Calculations on barium bromide in Amm2 (temperature: 300) with r2SCAN+rVV10 yield a κL along the highest-κ direction at 300 K (r2SCAN, BTE) of 0.53 W/mK, an isotopically pure average lattice thermal conductivity at 300 K (r2SCAN, BTE) of 0.50 W/mK, a four-phonon (4ph) share of scattering among the phonons responsible for heat transport at 300 K from the Peierls–Boltzmann equation in r2SCAN of 14 % and a cutoff MFP giving half of the total lattice thermal conductivity at 300 K by the BTE with the r2SCAN meta-GGA of 5.6 nm.
With DFT-r2SCAN, we obtain for delafossite copper scandium oxide in R-3m (temperature: 300, grain: 20) a κL along the highest-κ direction at 300 K (r2SCAN, BTE) of 30.46 W/mK, an isotopically pure average lattice thermal conductivity at 300 K (r2SCAN, BTE) of 23.60 W/mK, a four-phonon (4ph) share of scattering among the phonons responsible for heat transport at 300 K from the Peierls–Boltzmann equation in r2SCAN of 17 % and a cutoff MFP giving half of the total lattice thermal conductivity at 300 K by the BTE with the r2SCAN meta-GGA of 91.3 nm.
With DFT-r2SCAN, we obtain for delafossite AgScO₂ in R-3m (temperature: 300, grain: 20) a κL along the highest-κ direction at 300 K (r2SCAN, BTE) of 28.85 W/mK, an isotopically pure average lattice thermal conductivity at 300 K (r2SCAN, BTE) of 24.03 W/mK, a four-phonon (4ph) share of scattering among the phonons responsible for heat transport at 300 K from the Peierls–Boltzmann equation in r2SCAN of 15 % and a cutoff MFP giving half of the total lattice thermal conductivity at 300 K by the BTE with the r2SCAN meta-GGA of 47.8 nm.
With r2SCAN+rVV10, we obtain for CaCd₂As₂ in P-3m1 (temperature: 300) a κL along the highest-κ direction at 300 K (r2SCAN, BTE) of 2.93 W/mK, a lowest directional κL at 300 K (r2SCAN, phonon BTE) of 2.40 W/mK, a ratio of κL in the most conductive direction to that in the least conductive at 300 K (Boltzmann transport, r²SCAN) of 1.22, an isotopically pure average lattice thermal conductivity at 300 K (r2SCAN, BTE) of 2.77 W/mK, a r2SCAN Boltzmann-equation mean phonon linewidth relative to frequency at 300 K of 3.5 % and a cutoff MFP giving half of the total lattice thermal conductivity at 300 K by the BTE with the r2SCAN meta-GGA of 47.2 nm.
With DFT-r2SCAN, we obtain for wolframite-type ScNbO4 in P2/c (temperature: 300) a κL along the highest-κ direction at 300 K (r2SCAN, BTE) of 10.90 W/mK, an isotopically pure average lattice thermal conductivity at 300 K (r2SCAN, BTE) of 8.50 W/mK, a four-phonon (4ph) share of scattering among the phonons responsible for heat transport at 300 K from the Peierls–Boltzmann equation in r2SCAN of 4 %, a cutoff MFP giving half of the total lattice thermal conductivity at 300 K by the BTE with the r2SCAN meta-GGA of 23.9 nm, a lattice contribution to the thermal conductivity along a at 300 K (Boltzmann transport, r2SCAN functional) of 8.74 W/mK and a lattice thermal conductivity along the b axis at 300 K (BTE, r2SCAN) of 5.97 W/mK.
Calculations on Mg₂PtO₄ in Imma (temperature: 300, grain: 20) with DFT-r2SCAN yield a κL along the highest-κ direction at 300 K (r2SCAN, BTE) of 68.49 W/mK, an isotopically pure average lattice thermal conductivity at 300 K (r2SCAN, BTE) of 44.65 W/mK, a four-phonon (4ph) share of scattering among the phonons responsible for heat transport at 300 K from the Peierls–Boltzmann equation in r2SCAN of 3 % and a cutoff MFP giving half of the total lattice thermal conductivity at 300 K by the BTE with the r2SCAN meta-GGA of 148.8 nm.
With DFT-r2SCAN, we obtain for ScAlF₆ in P312 (temperature: 300) a κL along the highest-κ direction at 300 K (r2SCAN, BTE) of 15.67 W/mK, a lowest directional κL at 300 K (r2SCAN, phonon BTE) of 8.30 W/mK, a ratio of κL in the most conductive direction to that in the least conductive at 300 K (Boltzmann transport, r²SCAN) of 1.89, an isotopically pure average lattice thermal conductivity at 300 K (r2SCAN, BTE) of 10.75 W/mK, a r2SCAN Boltzmann-equation mean phonon linewidth relative to frequency at 300 K of 1.5 % and a cutoff MFP giving half of the total lattice thermal conductivity at 300 K by the BTE with the r2SCAN meta-GGA of 32.8 nm.
With DFT-r2SCAN, we obtain for BaPtF6 in R-3 (temperature: 300) a κL along the highest-κ direction at 300 K (r2SCAN, BTE) of 3.81 W/mK, a lattice thermal conductivity along the least conductive direction at 300 K (r2SCAN) of 2.08 W/mK, a lattice thermal conductivity anisotropy κ_max/κ_min at 300 K (r2SCAN) of 1.8, an isotopically pure average lattice thermal conductivity at 300 K (r2SCAN, BTE) of 2.66 W/mK, an average frequency-normalised phonon broadening at 300 K at the r2SCAN level of 2.8 % and a coherence fraction κC/(κP + κC) at 300 K from r2SCAN BTE calculations of 6 %.
Calculations on ZnTiN2 in Pmc21 (temperature: 300) with DFT-r2SCAN yield a κL along the highest-κ direction at 300 K (r2SCAN, BTE) of 35.30 W/mK, a lowest directional κL at 300 K (r2SCAN, phonon BTE) of 25.62 W/mK, a ratio of κL in the most conductive direction to that in the least conductive at 300 K (Boltzmann transport, r²SCAN) of 1.38, an isotopically pure average lattice thermal conductivity at 300 K (r2SCAN, BTE) of 31.12 W/mK, a r2SCAN Boltzmann-equation mean phonon linewidth relative to frequency at 300 K of 1.1 % and a cutoff MFP giving half of the total lattice thermal conductivity at 300 K by the BTE with the r2SCAN meta-GGA of 160.7 nm.
Calculations on Lu2PdO4 in Cmce with DFT-r2SCAN yield a κL along the highest-κ direction at 300 K (r2SCAN, BTE) of 18.83 W/mK, a cutoff MFP giving half of the total lattice thermal conductivity at 300 K by the BTE with the r2SCAN meta-GGA of 40.8 nm, an isotopically pure average lattice thermal conductivity at 300 K (r2SCAN, BTE) of 14.66 W/mK and a four-phonon (4ph) share of scattering among the phonons responsible for heat transport at 300 K from the Peierls–Boltzmann equation in r2SCAN of 3 %.
With DFT-r2SCAN, we obtain for wolframite indium tantalate a κL along the highest-κ direction at 300 K (r2SCAN, BTE) of 16.03 W/mK, a cutoff MFP giving half of the total lattice thermal conductivity at 300 K by the BTE with the r2SCAN meta-GGA of 48.8 nm, an isotopically pure average lattice thermal conductivity at 300 K (r2SCAN, BTE) of 12.75 W/mK and a four-phonon (4ph) share of scattering among the phonons responsible for heat transport at 300 K from the Peierls–Boltzmann equation in r2SCAN of 4 %.
With r2SCAN+rVV10, we obtain for antiperovskite Mg₃SbN (temperature: 300) a κL along the highest-κ direction at 300 K (r2SCAN, BTE) of 9.15 W/mK, an isotopically pure average lattice thermal conductivity at 300 K (r2SCAN, BTE) of 9.42 W/mK, a four-phonon (4ph) share of scattering among the phonons responsible for heat transport at 300 K from the Peierls–Boltzmann equation in r2SCAN of 9 % and a cutoff MFP giving half of the total lattice thermal conductivity at 300 K by the BTE with the r2SCAN meta-GGA of 22.0 nm.